Calculated properties

## SrPtIn2 in Cmcm
DFT (r2SCAN) results
bulk modulus: 60 GPa

## BiHf2O8Y in P-1
DFT (PBEsol) results
bulk modulus: 124 GPa

## In2MgN2S2Zn in Pca21
DFT (r2SCAN) results
bulk modulus: 97 GPa

## corundum-type Ti2O3 in R-3c
DFT (r2SCAN) results
bulk modulus: 231 GPa
experiment: bulk modulus 206.1 GPa (α-Al2O3 type, 300 K, isothermal, Hill average of single-crystal constants, ultrasonic pulse)

## CTiW2 in P4/nmm
DFT (PBEsol) results
bulk modulus: 274 GPa

## O6PbSr2Ti in P21/c
DFT (r2SCAN) results
bulk modulus: 154 GPa

## Hf2ReAl in P4/mmm
DFT (r2SCAN) results
bulk modulus: 163 GPa

## Al30HfNb3Ta2Zr4 in I4mm
DFT (r2SCAN) results
bulk modulus: 123 GPa

## cubic hafnium(IV) oxide
DFT (r2SCAN) results
bulk modulus: 271 GPa
experiment: HfO2 (PbCl2 type, Pnma): bulk modulus 340 GPa

## B3Ho in Pmc21
DFT (r2SCAN) results
bulk modulus: 169 GPa

## CoFe2Mn3Ni3 in P4mm
DFT (r2SCAN) results
bulk modulus: 157 GPa

## Sc2NbWC3H in R3m
DFT (r2SCAN) results
bulk modulus: 210 GPa